First-principles data

Ge3S3Sc2Te3 [R3m], sulfur-site phosphorus (site 3 of 3), 16.7% P-doped / r2SCAN+rVV10 / density of states within about 0.4 eV of the Fermi energy 0.262 states/eV per atom
Ge2SiTi6 [P31m], silicon-site antimony, 1/6 substitution / HSE06 / density of states within about 0.4 eV of the Fermi energy 0.437 states/eV per atom
O4PtSn, tin-site germanium in a sheet, 16.7% Ge-doped / mBEEF / IP 7.86 eV
As3Sr2Zn2 [C2/m], zinc-site mercury (site 1 of 2), 1/12 substitution / HSE06 / calculated width of the largest electronic gap close to EF 0.645 eV / calculated HOMO-LUMO energy gap ΔEHL 0.645 eV
UNi4Zn [F-43m] / PBEsol+SOC / density of states within about 0.4 eV of the Fermi energy 1.261 states/eV per atom
Cd2Hg5Te7 [I-4m2], mercury-site zinc (site 1 of 3), 1/10 substitution / r2SCAN+SOC (remark: doubtful: it includes the strain energy of another functional's geometry) / energy of substitution -0.59 eV
N4Sc4Ti [I4/m] / r2SCAN / atomic volume 12.3 Å³/atom
Al2CTa3 [P4132], aluminum-site silicon, 1/8 substitution / N12 / calculated HOMO-LUMO energy gap ΔEHL 0.000 eV
(001)-oriented perovskite GdO3Ti surface, film 5.3 angstroms in thickness / PBEsol / work function Φ 2.89 eV
(100)-oriented AuLiS2 surface [C2/m], film 13.4 angstroms in thickness / SCAN (remark: doubtful: it includes the strain energy of another functional's geometry) / surface formation energy 0.24 J/m2
Ge2Si2TaTi3 [Pmm2], tantalum-site niobium, 1/4 substitution / LDA / density of states within about 0.4 eV of the Fermi energy 0.599 states/eV per atom
Pb2ScTaO6 [Pmm2] / r2SCAN / calculated width of the largest electronic gap close to EF 2.950 eV / calculated HOMO-LUMO energy gap ΔEHL 2.950 eV
HfSnSSe3, sheet / HSE06 / IP 6.66 eV
Hf3TiTe8 [R-3m], sheet, 3 layers / r2SCAN (remark: doubtful) / density of states within about 0.2 eV of the Fermi energy 0.205 states/eV per atom
Ca2Hf3Ir4Zr [C222] / BEEF-vdW / heat of formation -0.73 eV/atom
wurtz-stannite Cu2HgS4Si, mercury-site germanium, 1/4 substitution / HSE06 / calculated width of the largest electronic gap close to EF 1.795 eV / calculated HOMO-LUMO energy gap ΔEHL 1.795 eV
W4Mo4CoNi [P1] / BEEF-vdW / magnetic moment 0.18 μB per atom
CdCl2-type cadmium dibromide, isolated sheet, 3L / PBEsol+D3 / IP 7.30 eV
Nb3Pt8Ta [Immm] / PET-OMat-S (machine-learned potential) / atomic volume 16.5 Å³/atom
TaPt2SSe5 [Cm], sheet, 2 layers / rVV10 / cleavage energy 0.46 J/m2
double perovskite strontium aluminum tantalate, aluminum-site gallium, 1/4 substitution / HSE06 (remark: doubtful: it includes the strain energy of another functional's geometry) / energy of substitution 3.25 eV
CoCu2Sc3 [P4/mmm] / MS-B86bl / magnetic moment 0.09 μB per atom
NiS4V2 [C2/m] / PBEsol+DMFT / largest persistent d-electron local moment in the paramagnet 0.482 μ_B / max. d-shell μ_inst 1.877 μ_B / quasiparticle mass enhancement 1.577
FeIn5La [P4/mmm], neutral lanthanum-on-indium antisite (12-fold site), simulation box of 28 atoms / PBEsol+DMFT (remark: not the ground state) / largest persistent d-electron local moment in the paramagnet 1.482 μ_B / max. d-shell μ_inst 2.151 μ_B